Simulation summary

r²SCAN run on melt-quenched amorphous InGaZnO4 (quench rate 270 K/ps), O atom (of a hydroxyl; neighbours Ga at 1.94 Å (which has 5 O), Zn at 2.05 Å (5 O); H at 0.967 Å; 0.97 Å from the defect) at interstitial H (charge -1; as a hydroxyl; nearest metals Zn at 2.4 Å, Ga at 2.4 Å, Ga at 2.8 Å, Ga at 3.4 Å and Ga at 3.6 Å) (remark: not checked against measurements; a learned potential made the glass; metals trap two of the electrons, and in HSE06 such forms are almost never as stable as charge +1; includes a lasting rearrangement of the glass; without the cell's charged background, about 0.2 eV higher per unit of positive charge; with the core hole its sign may differ) finished: O 1s binding energy shift in the initial-state approximation, relative to the O mean in the pristine film = 0.11 eV, change in the atom's initial-state O 1s binding energy on introducing the defect = 0.77 eV
r²SCAN run on amorphous InGaZnO_x (In/Ga/Zn molar ratio 1/4/1), O atom (bonded to 2 Ga and 2 Zn; 2.40 Å from the defect) at an O vacancy holding one H (charge +1; as H on metal; the missing O was bonded to 3 Ga; nearest metals Ga at 1.8 Å, Ga at 2.0 Å, Ga at 2.2 Å, Ga at 3.1 Å and Zn at 3.1 Å) (remark: not checked against measurements; a learned potential made the glass; without the cell's charged background, about 0.2 eV higher per unit of positive charge; with the core hole its sign may differ) finished: O 1s binding energy shift in the initial-state approximation, relative to the O mean in the pristine film = 0.65 eV, change in the atom's initial-state O 1s binding energy on introducing the defect = 0.36 eV
r²SCAN run on amorphous In-Zn oxide (In:Zn = 1:3), O atom (bonded to 2 In and 2 Zn; 2.80 Å from the defect) at interstitial H (charge -1; as H on metal; nearest metals Zn at 1.7 Å, Zn at 1.7 Å, In at 2.6 Å, Zn at 2.8 Å and Zn at 3.0 Å) (remark: not checked against measurements; a learned potential made the glass; usually not the lowest form at this charge; includes a lasting rearrangement of the glass; without the cell's charged background, about 0.2 eV higher per unit of positive charge; with the core hole its sign may differ) finished: O 1s binding energy shift in the initial-state approximation, relative to the O mean in the pristine film = 0.23 eV, change in the atom's initial-state O 1s binding energy on introducing the defect = -0.13 eV
r²SCAN run on amorphous InGaZnO_x (In/Ga/Zn molar ratio 2/1/1), O atom (bonded to 1 In, 1 Ga and 1 Zn; 3.01 Å from the defect) at an O vacancy (charge +2; the missing O was bonded to 2 In and 2 Ga; nearest metals In at 2.2 Å, In at 2.5 Å, Ga at 2.5 Å, Ga at 2.6 Å and In at 3.0 Å) (remark: not checked against measurements; a learned potential made the glass; includes a lasting rearrangement of the glass; without the cell's charged background, about 0.2 eV higher per unit of positive charge; with the core hole its sign may differ) finished: O 1s binding energy shift in the initial-state approximation, relative to the O mean in the pristine film = -0.04 eV, change in the atom's initial-state O 1s binding energy on introducing the defect = 0.28 eV
r²SCAN run on amorphous oxide of In and Ga in the atomic ratio 1:2, O atom (bonded to 1 In and 2 Ga; 3.88 Å from the defect) at interstitial H (charge +1; as a hydroxyl; nearest metals Ga at 2.5 Å, Ga at 2.6 Å, In at 2.7 Å, Ga at 2.7 Å and In at 2.9 Å) (remark: not checked against measurements; a learned potential made the glass; includes a lasting rearrangement of the glass; without the cell's charged background, about 0.2 eV higher per unit of positive charge; with the core hole its sign may differ) finished: O 1s binding energy shift in the initial-state approximation, relative to the O mean in the pristine film = 0.32 eV, change in the atom's initial-state O 1s binding energy on introducing the defect = 0.12 eV
r²SCAN run on amorphous InGaZnO_x (In/Ga/Zn molar ratio 1/3/2), O atom (neighbours Ga at 1.92 Å (which has 4 O), Ga at 1.94 Å (4 O), Zn at 2.00 Å (4 O), In at 2.27 Å (5 O); 2.62 Å from the defect) at an O vacancy holding one H (charge +1; as H on metal; the missing O was bonded to 2 In, 1 Ga and 1 Zn; nearest metals Ga at 1.7 Å, In at 2.1 Å, In at 2.6 Å, Zn at 2.6 Å and Ga at 3.7 Å) (remark: not checked against measurements; a learned potential made the glass; without the cell's charged background, about 0.2 eV higher per unit of positive charge; with the core hole its sign may differ) finished: O 1s binding energy shift in the initial-state approximation, relative to the O mean in the pristine film = 1.00 eV, change in the atom's initial-state O 1s binding energy on introducing the defect = 0.36 eV
r²SCAN run on amorphous InGaZnO_x (In/Ga/Zn molar ratio 4/1/1), O atom (bonded to 3 In and 1 Ga; 2.57 Å from the defect) at an O vacancy holding two H (charge 0; as two H on metals; the missing O was bonded to 4 In; nearest metals In at 2.2 Å, In at 2.2 Å, In at 2.2 Å, In at 2.3 Å and In at 3.7 Å) (remark: not checked against measurements; a learned potential made the glass; includes a lasting rearrangement of the glass; with the core hole its sign may differ) finished: O 1s binding energy shift in the initial-state approximation, relative to the O mean in the pristine film = 0.40 eV, change in the atom's initial-state O 1s binding energy on introducing the defect = 0.23 eV
r²SCAN run on amorphous oxide of Ga and Zn in the atomic ratio 1:1, O atom (bonded to 1 Ga and 3 Zn; 2.91 Å from the defect) at an O vacancy (charge +2; the missing O was bonded to 2 Ga and 2 Zn; nearest metals Ga at 1.8 Å, Ga at 2.4 Å, Zn at 2.5 Å, Zn at 2.8 Å and Zn at 2.8 Å) (remark: not checked against measurements; a learned potential made the glass; includes a lasting rearrangement of the glass; without the cell's charged background, about 0.2 eV higher per unit of positive charge; with the core hole its sign may differ) finished: O 1s binding energy shift in the initial-state approximation, relative to the O mean in the pristine film = 0.33 eV, change in the atom's initial-state O 1s binding energy on introducing the defect = 0.13 eV